First-principles data

Q: What does r2SCAN give for monoclinic Gd$_2$Zr$_2$N$_3$ (space group C2/m)?
A: The largest atomic moment is 6.96 μB, the magnetisation is 0.00 T, the size of the spin polarisation at Fermi level is 0.00 % and the lead of parallel spins over the best other order is -32 meV per magnetic atom.

Q: What does r2SCAN give for orthorhombic Ba$_2$Ga$_3$Ge (space group Fmmm)?
A: The energy of formation is -0.64 eV per atom.

Q: What does PBEsol give for the (211) face of tetragonal Ti$_2$AuBe$_2$ (space group P4/mbm)?
A: The surface energy is 2.47 J/m².

Q: What does HSE06 give for CaBeSe2 (space group I-42d)?
A: The calculated least direct gap is 3.29 eV, the calculated band gap with spin-orbit coupling is 3.26 eV, the density is 3.88 g/cm³ and the energy above competing phases is 187 meV/atom.

Q: What does vdW-DF3-opt2 give for Sb2Te2S (space group R-3m)?
A: The net moment is 0.00 μB per atom.

Q: What does r2SCAN give for Ba24Sr7MnO32 (space group R3m)?
A: The energy of formation is -2.74 eV per atom.

Task: estimate the r2SCAN result for hexagonal La$_6$Ni$_6$Zn$_6$H (space group P$\bar{6}$) (nonmagnetic calculation).
Answer: density 7.29 g/cm³, cohesive energy 3.65 eV/atom and states at Fermi level 0.64 per eV per atom

Q: What does PBEsol give for the (041) face of orthorhombic CaCuIn$_2$ (space group Cmcm)?
A: The work function is 3.63 eV.

Task: estimate the r2SCAN result for an isolated W impurity in orthorhombic ScHf$_2$N$_2$ (space group Immm).
Answer: heat of solution of W 2.04 eV, heat of solution of W at saturation 2.24 eV and change of volume by one atom of W -5.1 Å³

Task: estimate the r²SCAN+rVV10 result for monoclinic Zr$_3$AsTe$_3$ (space group P2$_1$/m) (element: H).
Answer: mean binding energy of H in the voids -0.20 eV, swelling on filling with H 2.0 % and H atoms taken up per formula unit 1

Task: estimate the r2SCAN result for tetragonal TaMnIr$_2$ (space group P4/mmm).
Answer: largest atomic moment 3.48 μB, magnetisation 0.00 T, size of the spin polarisation at Fermi level 0.00 % and lead of parallel spins over the best other order -64 meV per magnetic atom

Task: estimate the r²SCAN+rVV10 result for chalcopyrite MgSnAs$_2$ (space group I$\bar{4}$2d).
Answer: density 4.44 g/cm³, energy above competing phases -24 meV/atom and cohesive energy 3.25 eV/atom

Task: estimate the r2SCAN result for the (210) face of cubic Y$_{16}$Zn$_7$CrS$_{32}$ (space group P$\bar{4}$3m) (remark: may be polar).
Answer: surface energy 0.77 J/m²

Q: What does HSE06, as a correction to r²SCAN+rVV10 give for the (110) face of orthorhombic LiGe$_2$N$_3$ (space group Cmc2$_1$) (remark: about 0.4 eV more on a face of like energy)?
A: The ionisation energy by HSE06 at the most stable face is 6.50 eV and the electron affinity by HSE06 is 2.09 eV.

Q: What does r²SCAN+rVV10 give for the (10-10) surface of Mg5CdS6 (space group P31m)?
A: The surface energy is 0.70 J/m².

Task: estimate the r²SCAN+rVV10 result for melilite-type Ba$_2$MgSi$_2$O$_7$.
Answer: electrons' distance to the next band at their edge 1.04 eV, holes' least distance to the next band, among the states near their edge 0.00 eV, hole mass in the lightest direction 4.56 mₑ, hole mass in the heaviest direction 18.09 mₑ, distance from the holes' edge to the other spin's 0.00 eV and holes' distance to the next band at their edge 0.01 eV